{"compound": "c-In2O3", "system": "Zn-for-In substitution (Zn_In), in its lowest form at each charge", "method": "DD-r2SCAN", "remark": "not checked against measurements", "relaxation volume (charge -1, Fermi level at the valence band top) [Å³]": -3.3, "relaxation volume (charge -1, Fermi level at the conduction band bottom) [Å³]": -8.9, "slope of the formation energy with tensile biaxial strain in the (001) plane (charge -1, Fermi level at the valence band top) [meV/%]": 37, "slope of the formation energy with tensile strain under uniaxial stress along [110] (charge -1, Fermi level at the valence band top, minimum over orientations) [meV/%]": 8, "slope of the formation energy with tensile strain under uniaxial stress along [110] (charge -1, Fermi level at the valence band top, maximum over orientations) [meV/%]": 18}
{"compound": "one Sc atom on free-standing monolayer 1H-TaS2 with one S vacancy in the upper face", "method": "r2SCAN+rVV10 on rev-vdW-DF2 geometries", "remark": "this method missed its lab check; noisy, as this method makes the sheet falsely magnetic; a site away from the opening is lower", "binding energy (at its deepest site, against the free atom, positive if bound) [eV]": 5.60, "energy relative to an adatom on the pristine sheet (at its deepest site) [eV]": 0.66}
{"compound": "surface reaction SiCl2N(C(CH3)(NCH(CH3)2))(CH(CH3)2)(ads) → SiClN(C(CH3)(NCH(CH3)2))(CH(CH3)2)(ads) + Cl(ads) on NiSi(111) with Ni/Si termination", "method": "r2SCAN+rVV10//rev-vdW-DF2", "remark": "the same calculation in rev-vdW-DF2 missed its lab check; the barrier may be too low, as DFT didn't follow the whole path", "activation barrier from the adsorbed reactant [eV]": 0.25}
{"compound": "O vacancy (V_O) in an MIM stack of amorphous Al2O3 with TiN(001) electrodes, 5.2 more O atoms/nm²", "system": "3.9 Å from the electrode's outer plane at interface 1, in the amorphous Al2O3, at a site bonded to 3 Al, 8.6×10¹³ per cm²", "method": "DFT (r2SCAN)", "remark": "one site in one model", "number of Bader electrons that the electrode gains from the defect": 0.86, "shortest distance across the vacancy, Al-Al [Å]": 3.20}
{"compound": "gas-phase dissociative electron attachment e⁻ + ZnEt(NH2) → Zn(NH2)⁻ + C2H5", "method": "PBE0-D3(BJ)//ωB97X-D3(BJ)", "remark": "not checked against measurements", "thermochemical threshold energy at 0 K [eV]": 1.71}
{"compound": "55° asymmetric boundary in hcp ruthenium where an (-11 7 4 1) plane meets an (-3 4 -1 -6) plane", "method": "LAK + Landauer transport", "remark": "the same calculation in r2SCAN missed its lab check", "specific resistance [fΩ m²]": 0.842, "mean electron reflection probability (incident from the (-11 7 4 1) grain) [%]": 53.8, "mean electron reflection probability (incident from the (-3 4 -1 -6) grain) [%]": 60.9, "Landauer conductance per area [×10¹⁵ S/m²]": 0.6811}
{"compound": "titanium-doped wurtzite Al0.67Sc0.33N (6.25% of the cation sites) with 2.08% compensating cation vacancies", "system": "stress-free, one quasi-random Al28Sc16Ti3N48 cell", "method": "r2SCAN+rVV10", "effective coordination number of N": 3.7, "mean bond length of N [Å]": 1.951}
{"compound": "bare amorphous InGaZnO4", "system": "surface Ga atom (bonded to 3 O, and to N of the adsorbate; 1.8 Å below the adsorbate-free surface's top heavy atom; one of 2 alike) beside the adsorbed product of the step Ta(NMe2)5 → Ta(NMe2)4* + NMe2*, coverage 0.86 per nm²", "method": "HSE06 ΔSCF on r2SCAN+rVV10 geometries", "remark": "its lab check passed, but had no case like this; one small patch, and a learned potential made the glass; the product may have lower forms", "core-level Ga 2p3/2 binding-energy shift (relative to the substrate's own line) [eV]": -0.20}
{"compound": "Nb", "space_group": "Im-3m", "system": "free-standing (110) slab, 2.35 nm thick,, 10 atomic layers, 300 K, current along [1-1-1]", "method": "RPBE on rescaled r2SCAN geometries", "remark": "not checked against measurements", "ballistic conductance per width (Fermi level shifted by -0.2 eV) [G₀/nm]": 47.1, "ballistic conductance per width (Fermi level shifted by -0.1 eV) [G₀/nm]": 45.7, "ballistic conductance per width (Fermi level shifted by +0.1 eV) [G₀/nm]": 41.4, "ballistic conductance per width (Fermi level shifted by +0.2 eV) [G₀/nm]": 38.1}
{"compound": "Tl", "space_group": "Im-3m", "system": "r2SCAN structure", "method": "PBEsol + Boltzmann transport with a constant mean free path", "remark": "the same calculation in r2SCAN missed its lab check; the lattice has imaginary phonons at 295 K in one or more functionals", "ordinary weak-field Hall coefficient at 295 K (negative if electron-like) [×10⁻¹⁰ m³/C]": -0.441}
{"compound": "beta-Ga2O3", "space_group": "C2/m", "system": "C-for-O substitution (C_O), on the O site with 3 Ga neighbours at a mean 1.87 Å, net spin 1 μB at charge +1 and 0 μB at charge 0", "method": "HISS", "remark": "one charge is never the lowest (negative U); the host also self-traps holes; such values missed their lab check", "vertical emission energy if radiative (hole capture at charge 0) [eV]": 1.11, "vertical photoionization energy (hole release from charge +1) [eV]": 4.24}
{"compound": "regular Si-N bond near the interface of Si2N2O on Si(001)", "system": "2.2 Å into the amorphous Si2N2O from interface 1, total charge 0, reaction: Si-N + HF → Si-F + H-N", "method": "r2SCAN+rVV10", "remark": "one path at one site in one model; the bonds that change differ from those named; may include a change elsewhere in the stack; more than one step, with one saddle converged; not checked against measurements", "forward barrier [eV]": 0.51, "reverse barrier [eV]": 2.33}
{"compound": "amorphous 3:1:2 indium-gallium-zinc oxide", "system": "O atom (neighbours Zn at 1.84 Å (which has 4 O), In at 2.10 Å (5 O), In at 2.13 Å (5 O); 3.04 Å from the defect) at an O vacancy holding one H (charge +1; as H on metal; the missing O was bonded to 2 In and 2 Zn; nearest metals Zn at 1.9 Å, In at 2.1 Å, In at 2.9 Å, Zn at 3.1 Å and Ga at 3.1 Å)", "method": "DFT (r2SCAN)", "remark": "not checked against measurements; a learned potential made the glass; without the cell's charged background, about 0.2 eV higher per unit of positive charge; with the core hole its sign may differ", "initial-state O 1s binding-energy shift (relative to its element's mean in the defect-free film) [eV]": -0.57, "initial-state O 1s binding-energy shift (relative to the same atom without the defect) [eV]": -0.45}
{"compound": "NiAs-type IrSb", "system": "r2SCAN structure", "method": "hybrid DFT (HSE06)", "remark": "the lattice has imaginary phonons at 295 K in one or more functionals", "mean Fermi velocity [×10⁵ m/s]": 10.5}
{"compound": "PtSi", "space_group": "Pnma", "system": "slip by [010] on (101), between atomic planes 1.53 Å apart, axes b < a < c", "method": "DFT (r2SCAN)", "remark": "not checked against measurements", "unstable stacking fault energy (also relaxed sideways) [mJ/m²]": 586, "fraction of the slip at the energy's maximum (also relaxed sideways)": 0.68}
{"compound": "amorphous HfOF2", "system": "reaction Hf* + 4 F* + SiCl4(g) → Hf vacancy + HfF3Cl(g) + SiFCl3(g) at a top Hf atom (originally bonded to 6 F), 1.39 nm² cell", "method": "RPBE//r2SCAN+rVV10", "remark": "r2SCAN+rVV10 missed its lab check on which materials etch; one site of one small amorphous model", "overall reaction energy per atom removed [eV]": 0.51}
{"compound": "hydroxylated monoclinic HfO2(-111), with 2.3 terminal OH, 2.3 bridging OH and 2.3 H2O per nm²", "system": "band of the free O-H stretch of hydrogen-bonded OH2 bonded to Hf (3 modes per cell), 1.3 nm² cell", "method": "r2SCAN+rVV10", "remark": "such values missed their lab check in r2SCAN+rVV10; rough for a hydrogen-bonded group", "anharmonic wavenumber (Morse estimate) [cm-1]": 3522}
{"compound": "monoclinic (P21/c) ZrO2 with Gd on 12.5% of the cation sites and Nb on 12.5% of the cation sites", "system": "stress-free, one quasi-random Zr24Gd4Nb4O64 cell", "method": "DFT (LDA)", "remark": "not checked against measurements", "shortest edge of the pseudocubic cell [Å]": 5.097, "middle edge of the pseudocubic cell [Å]": 5.212, "longest edge of the pseudocubic cell [Å]": 5.237}
{"compound": "intermediate in the aqueous cleavage of the Si-N bond of Si(NH2)3-NH2 (a cluster model of silicon nitride) by acetic acid", "system": "3 further explicit waters, etchant at 1 mol/L, associative path; at this point: adduct", "method": "ωB97M-V/SMD//B3LYP-D4", "Si-N Wiberg bond order (bond to the leaving group)": 0.42, "intrinsic atomic orbital charge on the central Si [e]": 1.71, "intrinsic atomic orbital charge on the leaving N [e]": -0.78, "Si-O Wiberg bond order (new bond)": 0.46}
{"compound": "the aqueous equilibrium [Ge(OH)4] + H2O2 ⇌ [Ge(HO2)(OH)3(H2O)]", "system": "ligand, in any protonation state: peroxide", "method": "ωB97M-V/SMD//B3LYP-D4 with 12 explicit outer waters plus a DLPNO-CCSD(T) correction found without them", "remark": "not checked against measurements, and ωB97M-V/SMD's mean absolute error on binding constants is 1.8 log units", "log10 of the equilibrium constant at 25 °C": -2.8}
{"compound": "amorphous In-Ga mixed oxide with a molar In-to-Ga ratio of 1:5", "system": "O atom (bonded to 1 In and 2 Ga at 1.83 to 2.18 Å), defect-free, quenched sample 1", "method": "HSE06 on r2SCAN geometries", "remark": "such values missed their lab check; a learned potential made the glass", "quadrupole coupling C_Q of ¹⁷O [MHz]": 3.94}
{"compound": "Cu2O(100) with bridging OH at an areal density of 5.6/nm², standing in for copper's native oxide", "system": "MoCl5 adsorbed on a full inhibitor layer of (dimethylamino)trimethylsilane (bound by SiMe3(NMe2) + H* → SiC3H9* + C2H7N; 2.8 per nm²), 1.43 nm² cell", "method": "r2SCAN+rVV10", "remark": "not checked against measurements; its electronic state is in doubt; the adsorbed precursor is ionized, so this holds only at about one per cell", "molecular adsorption energy (negative if bound) [eV]": -1.01}
{"compound": "InGaZnO4 (R3m) with Zr on 11.1% of the In sites (1.4×10²¹ cm⁻³)", "system": "crystal with Ga and Zn in separate layers, periodic array of neutral dopants, at the undoped r2SCAN lattice, no spin-orbit coupling", "method": "HSE06 on r2SCAN geometries", "remark": "this method missed its lab check", "Fermi level above the valence band edge [eV]": 4.251, "rise of the absorption edge [eV]": 1.269, "optical effective mass of the electrons [m_e]": 0.457, "unscreened plasma energy [eV]": 2.03}
{"compound": "oxygen-vacancy–fluorine complex near the interface of an amorphous Al2O3 film on amorphous InGaZnO4", "system": "1.2 Å into the amorphous Al2O3 from interface 1", "method": "hybrid DFT (HSE06)", "remark": "one site in one model", "net spin moment (charge state +1) [μB]": 0.00, "length of the F atom's shortest bond, to Al (charge state +1) [Å]": 1.812, "intrinsic atomic orbital (IAO) charge of the F atom (charge state +1) [e]": -0.48}